DFT results

Mg2Ir6B [Fm-3m]; r2SCAN; mass per unit volume 16.04 g/cm^3; energy relative to competing phases 43 meV atom⁻¹; E_coh 6.13 eV/atom; DOS(EF) 0.71 per eV per atom
FeB-type ZrGe; r2SCAN; mass per unit volume 7.23 g/cm^3; energy relative to competing phases -27 meV atom⁻¹; E_coh 5.66 eV/atom; DOS(EF) 0.17 per eV per atom
Ga₂IrO₆ [No. 58]; r2SCAN; mass per unit volume 7.36 g/cm^3; energy relative to competing phases 125 meV atom⁻¹; E_coh 4.68 eV/atom; DOS(EF) 0.37 per eV per atom
bct Fe₃B; r2SCAN; mass per unit volume 7.50 g/cm^3; energy relative to competing phases 38 meV atom⁻¹; E_coh 5.19 eV/atom; DOS(EF) 0.50 per eV per atom [expt.: density = 7.3 g/cm³ (tetragonal)]
InAl3Sb4 [P-43m]; r2SCAN+rVV10; mass per unit volume 4.66 g/cm^3; energy relative to competing phases 6 meV atom⁻¹; E_coh 3.36 eV/atom
Hg₂CdTeSe₂ [No. 36]; r2SCAN+rVV10; mass per unit volume 7.20 g/cm^3; energy relative to competing phases 43 meV atom⁻¹; E_coh 2.12 eV/atom; DOS(EF) 0.00 per eV per atom
Fe₆CoAl [No. 166]; r2SCAN; mass per unit volume 7.42 g/cm^3; energy relative to competing phases 31 meV atom⁻¹; E_coh 4.67 eV/atom; DOS(EF) 0.46 per eV per atom
FeCoPt₂ [No. 123]; r2SCAN; mass per unit volume 15.38 g/cm^3; energy relative to competing phases 54 meV atom⁻¹; E_coh 5.43 eV/atom; DOS(EF) 0.65 per eV per atom
Zn₄MnTe₄Se [No. 82]; r2SCAN+rVV10; mass per unit volume 5.48 g/cm^3; energy relative to competing phases 38 meV atom⁻¹; E_coh 2.87 eV/atom
Ba₂IrO₅ [No. 62]; r2SCAN+rVV10; mass per unit volume 7.66 g/cm^3; energy relative to competing phases -22 meV atom⁻¹; E_coh 5.42 eV/atom
Li₃MnNb₄O₁₂ [No. 1]; r2SCAN; mass per unit volume 4.88 g/cm^3; energy relative to competing phases 35 meV atom⁻¹; E_coh 6.08 eV/atom; DOS(EF) 0.21 per eV per atom
MgPt₂Ge [No. 63]; r2SCAN+rVV10; mass per unit volume 12.71 g/cm^3; energy relative to competing phases 55 meV atom⁻¹; E_coh 5.17 eV/atom; DOS(EF) 0.23 per eV per atom
orthoferrite TbFeO₃; r2SCAN+U; mass per unit volume 7.69 g/cm^3; energy relative to competing phases -19 meV atom⁻¹ [expt.: density = 7.66 g/cm³ (orthorhombic perovskite)]
Au₂Sb₃ [No. 166]; optB86b-vdW; mass per unit volume 10.32 g/cm^3; energy relative to competing phases 22 meV atom⁻¹; DOS(EF) 0.53 per eV per atom
ordered Cd₀.₈Zn₀.₂Te [No. 82]; r2SCAN+rVV10; mass per unit volume 5.77 g/cm^3; energy relative to competing phases 3 meV atom⁻¹; E_coh 2.47 eV/atom
Nd₆RuO₁₂ [No. 148]; r2SCAN; mass per unit volume 6.69 g/cm^3; energy relative to competing phases 36 meV atom⁻¹
BaSrSiO4 [P-3m1]; r2SCAN; mass per unit volume 4.82 g/cm^3; energy relative to competing phases 95 meV atom⁻¹; E_coh 6.04 eV/atom
Li₂SrSnSe₄ [No. 121]; r2SCAN+rVV10; mass per unit volume 4.41 g/cm^3; E_coh 3.76 eV/atom
Hf₄C₃N [No. 166]; r2SCAN; mass per unit volume 12.89 g/cm^3; energy relative to competing phases 8 meV atom⁻¹; E_coh 7.98 eV/atom; DOS(EF) 0.14 per eV per atom
HgSbP [No. 24]; r2SCAN; mass per unit volume 7.25 g/cm^3; energy relative to competing phases 83 meV atom⁻¹; E_coh 2.05 eV/atom; DOS(EF) 0.12 per eV per atom
Pd₇Zn [No. 225]; revTPSS; mass per unit volume 11.72 g/cm^3; DOS(EF) 1.62 per eV per atom
LiAgF2 [C2/m]; r2SCAN; mass per unit volume 5.61 g/cm^3; E_coh 3.69 eV/atom
MnRuAs₄ [No. 10]; r2SCAN; mass per unit volume 7.33 g/cm^3; energy relative to competing phases 44 meV atom⁻¹; E_coh 3.83 eV/atom; DOS(EF) 0.42 per eV per atom
double perovskite Sr₂CaMoO₆; r2SCAN; mass per unit volume 4.90 g/cm^3; energy relative to competing phases -21 meV atom⁻¹; E_coh 5.77 eV/atom